Simulation summary

We ran rev-vdW-DF2 on CH$_{3}$CH$_{2}$I* → C$_{2}$H$_{5}$* + I* on Ru(0001) with 1.9 nm⁻² of preadsorbed 1,3-cyclohexadiene (1.59 nm² cell, chd: 1,3-cyclohexadiene) (remark: further bonds break past the saddle) and found that its C-I bond length in the transition state (breaking bond) is 2.89 Å, its rigid-slab imaginary frequency at the first-order saddle point, given as a positive number is 30 cm^-1, its Bader charge on the adsorbate in the transition state (net) is -0.16 e and its ΔE$_{ZPE}$‡ for the forward reaction is -0.12 eV.